Computed values

Q: What does r²SCAN give for tetragonal CoGeNd (P4/nmm, tetragonal)?
A: The CIELAB lightness is 70, the CIELAB a* (+ red, − green) is 3, the b* coordinate in CIELAB colour space is 0.00 and the CIE 1976 a,b chroma is 3.

Q: What does r²SCAN give for orthorhombic La2PdSi3 (Imm2, orthorhombic)?
A: The CIELAB lightness is 75, the CIELAB a* (+ red, − green) is -2, the b* coordinate in CIELAB colour space is 3 and the CIE 1976 a,b chroma is 4.

Task: estimate the r2SCAN+rVV10 result for orthorhombic HgRbSnTe3 (Cmcm, orthorhombic).
Answer: CIELAB lightness 67, CIELAB a* (+ red, − green) -2, b* coordinate in CIELAB colour space 2 and CIE 1976 a,b chroma 2

Q: What does r2SCAN+rVV10 give for SrCaAu2Sb2 (P-3m1)?
A: The CIELAB lightness is 77, the CIELAB a* (+ red, − green) is -2, the b* coordinate in CIELAB colour space is 1 and the CIE 1976 a,b chroma is 3.

Task: estimate the r2SCAN+rVV10 result for rhombohedral GaPtSr2 (R3m, rhombohedral).
Answer: CIELAB lightness 76, CIELAB a* (+ red, − green) 6, b* coordinate in CIELAB colour space 0.00 and CIE 1976 a,b chroma 6

Q: What does r²SCAN give for orthorhombic Au2Ga2Sc5 (Cmce, orthorhombic)?
A: The CIELAB lightness is 76, the CIELAB a* (+ red, − green) is 3, the b* coordinate in CIELAB colour space is 5 and the CIE 1976 a,b chroma is 6.

Task: estimate the r²SCAN result for tetragonal FeRh2Sc (P4/mmm, tetragonal).
Answer: CIELAB lightness 78, CIELAB a* (+ red, − green) 5, b* coordinate in CIELAB colour space 1 and CIE 1976 a,b chroma 5

Q: What does r²SCAN give for monoclinic Ga4Ni2Y3 (C2/m, monoclinic)?
A: The CIELAB lightness is 76, the CIELAB a* (+ red, − green) is 3, the b* coordinate in CIELAB colour space is 4 and the CIE 1976 a,b chroma is 5.